Simulation summary

1. cristobalite-like GeSe<sub>2</sub> [No. 122], Y<sub>Ge</sub>, chemical potentials referenced to the elemental phases: HSE06 (remark: a hybrid suits this metal reservoir poorly; not checked against measurements) formation energy with Fermi level in mid gap -2.69 eV, most stable charge with Fermi level in mid gap -1 e, formation energy with Fermi level at valence band top (charge +1) -2.85 eV, formation energy with Fermi level at valence band top (charge -1) -1.46 eV
2. zinc-blende GaP, Al<sub>Ga</sub>, chemical potentials referenced to the elemental phases: rev-vdW-DF2 with HSE06 band edges (remark: not checked against measurements) formation energy with Fermi level in mid gap -0.47 eV, most stable charge with Fermi level in mid gap 0.00 e
3. zinc-blende BP, Ta<sub>i</sub>, chemical potentials referenced to the elemental phases: rev-vdW-DF2 with HSE06 band edges (remark: a lower state may be missing; not checked against measurements) formation energy with Fermi level in mid gap 6.84 eV, most stable charge with Fermi level in mid gap 1 e
4. m-HfO<sub>2</sub>, Mg<sub>i</sub>, chemical potentials referenced to the elemental phases: rev-vdW-DF2 with HSE06 band edges (remark: a lower state may be missing; not checked against measurements) formation energy with Fermi level in mid gap -0.05 eV, most stable charge with Fermi level in mid gap 2 e
5. rutile TiO2 [P42/mnm], Si on Ti's site, with the pure elements as reservoirs: rev-vdW-DF2 with HSE06 band edges (remark: not checked against measurements) formation energy with Fermi level in mid gap 1.69 eV, most stable charge with Fermi level in mid gap 0.00 e
6. c-In<sub>2</sub>O<sub>3</sub>, C<sub>In</sub>, substitutional on Wyckoff site 24d with 6 oxygen atoms around it at a mean 2.19 Å, each species in equilibrium with its pure element: rev-vdW-DF2 with HSE06 band edges (remark: not checked against measurements) formation energy with Fermi level in mid gap 2.12 eV, most stable charge with Fermi level in mid gap 1 e
7. ferroelectric LiTaO3 [R3c], Hf on Li's site, with the pure elements as reservoirs: rev-vdW-DF2 with HSE06 band edges (remark: not checked against measurements) formation energy with Fermi level in mid gap -4.17 eV, most stable charge with Fermi level in mid gap 3 e
8. cubic Dy<sub>2</sub>O<sub>3</sub>, H<sub>O</sub>, chemical potentials referenced to the elemental phases: HSE06 (remark: the guest's 4f shell is frozen; not checked against measurements) formation energy with Fermi level in mid gap 3.76 eV, most stable charge with Fermi level in mid gap 1 e, formation energy with Fermi level at valence band top (charge +1) 1.02 eV, formation energy with Fermi level at valence band top (charge -1) 10.68 eV
9. ordered Hf<sub>0.5</sub>Zr<sub>0.5</sub>O<sub>2</sub> [No. 2], Cr<sub>Zr</sub>, atomically ordered alloy, each species in equilibrium with its pure elemental phase: rev-vdW-DF2 with HSE06 band edges (remark: not checked against measurements) formation energy with Fermi level in mid gap 5.58 eV, most stable charge with Fermi level in mid gap -1 e
10. zinc-blende Ge<sub>0.5</sub>Si<sub>0.5</sub>, Ga<sub>Ge</sub>, chemical potentials referenced to the elemental phases: rev-vdW-DF2 with HSE06 band edges (remark: not checked against measurements) formation energy with Fermi level in mid gap 0.20 eV, most stable charge with Fermi level in mid gap -1 e
11. zinc-blende GaAs [No. 216], Ba<sub>Ga</sub>, chemical potentials referenced to the elemental phases: r2SCAN with HSE06 band edges (remark: not converged with the cell's size; not checked against measurements) formation energy with Fermi level in mid gap 1.65 eV, most stable charge with Fermi level in mid gap -1 e
12. YAG (Y<sub>3</sub>Al<sub>5</sub>O<sub>12</sub>) [No. 230], W<sub>Y</sub>, chemical potentials referenced to the elemental phases: rev-vdW-DF2 with HSE06 band edges (remark: not checked against measurements) formation energy with Fermi level in mid gap 6.73 eV, most stable charge with Fermi level in mid gap 2 e
13. Cu2O [Pn-3m], As on Cu's site, with the pure elements as reservoirs: r2SCAN with HSE06 band edges (remark: not checked against measurements) formation energy with Fermi level in mid gap 1.45 eV, most stable charge with Fermi level in mid gap 0.00 e
14. wurtzite InN, Hf<sub>In</sub>, chemical potentials referenced to the elemental phases: HSE06 (remark: an unsure finite-size correction; a hybrid suits this metal reservoir poorly; not checked against measurements) formation energy with Fermi level in mid gap -5.11 eV, most stable charge with Fermi level in mid gap 1 e, formation energy with Fermi level at valence band top (charge +1) -5.45 eV
15. alpha-GeSe [No. 62], Cl<sub>Se</sub>, chemical potentials referenced to the elemental phases: rev-vdW-DF2 with HSE06 band edges (remark: not checked against measurements) formation energy with Fermi level in mid gap -0.34 eV, most stable charge with Fermi level in mid gap 1 e
16. zinc-blende InSb, P<sub>Sb</sub>, chemical potentials referenced to the elemental phases: r2SCAN+rVV10 with HSE06 band edges (remark: an unsure finite-size correction; not checked against measurements) formation energy with Fermi level in mid gap -0.02 eV, most stable charge with Fermi level in mid gap 0.00 e